## Cu2MgSiSe4 (I-42m, no. 121)
PBEsol results
E_form: -0.52 eV/atom

## L12 Ni3Ti
r²SCAN results
remark: doubtful: the average over energy may be far from the value at the Fermi level itself, and can even change the other way
D(E) averaged from about 0.2 eV below to about 0.2 eV above E_F: 0.398 states/eV per atom

## In2Ga4AlP7 (R3m), at 1.5 GPa
HSE06 results
theoretical band gap E_g: 2.02 eV

## LiNbS2 (lithium niobium sulfide) (P-6m2, no. 187)
PET-OMat-S (machine-learned potential) results
remark: without LO-TO splitting
highest-frequency Γ mode without LO–TO splitting: 377 cm^-1

## GeIBr2 (C2/m, no. 12)
MGGAC results
hole effective mass (harmonic mean over directions): 2.142 m_0

## C4H20B4Cl2N2O6 (P-1, no. 2), uniaxially strained by +2.4% along [010]
rVV10 results
remark: doubtful
hole effective mass (harmonic mean over directions): 5.859 m_0

## MgAlB4 (magnesium aluminum boride) (P6/mmm, no. 191)
PET-MAD-S 1.6 (machine-learned potential) results
E_form: -0.19 eV/atom

## Rh2Au4In7Sn intermetallic (Pm, no. 6)
PET-OMat-S (machine-learned potential) results
volume per atom: 23.0 Å^3/atom

## Ba2PbTe3 (barium lead telluride) (P-3m1, no. 164)
mBEEF results
E_form: -1.49 eV/atom

## cubic Laves phase Fe2Hf
PET-OMat-S (machine-learned potential) results
speed of sound (longitudinal, polycrystalline): 4.192 km/s
transverse wave speed c_T in a polycrystalline solid: 2.397 km/s
θ_D^el: 329.3 K

## B4NP2Sb (Pm)
r²SCAN results
volume per atom: 11.7 Å^3/atom

## Ta4FeP (P4/mcc)
PBEsol results
volume per atom: 15.3 Å^3/atom

## barium ozonide (BaO6) (C2/c, no. 15)
PBEsol results
remark: doubtful
cell parameter along the c axis: 8.413 Å

## AgCs5O2Te (P4/mmm, no. 123)
MACE-MPA-0 (machine-learned potential) results
incompressibility: 19 GPa

## LaSH (P-6m2, no. 187), P = 12 GPa
DD-r²SCANH results
theoretical minimum direct energy gap: 3.423 eV

## Mn2C (manganese carbide) (Pnnm, no. 58), moments aligned ↑↑↓↓
HSE12 results
D(E) averaged from about 0.4 eV below to about 0.4 eV above E_F: 0.234 states/eV per atom
maximum spin magnetic moment on a single atom: 2.734 μ_B

## Mg2Pt2ZnIn intermetallic (P-4m2, no. 115), P = 8 GPa
HSE06 results
volume per atom: 18.5 Å^3/atom

## SrTiV2O8 (P-3m1)
PBEsol results
theoretical band gap E_g: 2.27 eV

## Mn3FePd4 intermetallic (P2/m, no. 10), (001) plane strained biaxially by -1%
PBEsol results
longest Pd bond length in the first coordination shell: 2.909 Å
perpendicular strain ε_⊥ along the (001) normal: 0.730 %

## PbTi3O7 (P21/m), -3% uniaxial strain along [100]
PBEsol results
energy relative to the unstrained structure: 6.439 meV/atom
uniaxial stress σ (positive in tension): -5.654 GPa

## ZnInLaTeSe2 (Pm, no. 6)
r²SCAN+rVV10 results
volume per atom: 31.2 Å^3/atom

## Ge3Si2C (Cm), at 12 GPa
TM results
D(E) averaged from about 0.2 eV below to about 0.2 eV above E_F: 0.094 states/eV per atom

## Zr3GeO8 (I-42m, no. 121), strained +3.6% in shear between [001] and [110]
r²SCAN results
energy relative to the unstrained structure: 1.384 meV/atom
shear stress τ: 1.148 GPa

## Ca3Ga2O6 (calcium gallium oxide) (R-3c, no. 167)
PBEsol results
E_form: -2.39 eV/atom

## ordered Mg0.5Zn0.5Se (P1, no. 1)
LC-ωPBE results
remark: doubtful: it includes the strain energy of another functional's geometry
E − E(Pmc21 ordering): 2.833 meV/atom

## Pd2RhY2LaSi3 (Amm2, no. 38)
mBEEF results
E_form: -0.93 eV/atom

## YRh2Zn3 intermetallic (P6/mmm, no. 191)
LDA results
remark: doubtful: it includes the strain energy of another functional's geometry
E_form: -0.53 eV/atom

## GdYP2 (R-3m), -2.4% biaxial strain in the (0001) plane
PET-OMat-S (machine-learned potential) results
volume per atom: 22.6 Å^3/atom

## NiAu2InBi intermetallic (P3m1, no. 156)
MACE-MPA-0 (machine-learned potential) results
G_H: 5.11 GPa
E_VRH: 14.90 GPa
elastic stiffness constant C11: 74.89 GPa
elastic stiffness constant C12: 66.35 GPa
elastic stiffness constant C13: 44.46 GPa
elastic stiffness constant C33: 72.99 GPa

## Ga7P6Sb (R3m, no. 160)
r²SCAN results
theoretical band gap E_g: 0.22 eV

## TlIF6 (R-3m)
r²SCANh results
theoretical band gap E_g: 4.68 eV

## LiVRhTl intermetallic (F-43m, no. 216), in the unit cell of LiTaRhTl
PBEsol results
theoretical band gap E_g: 0.34 eV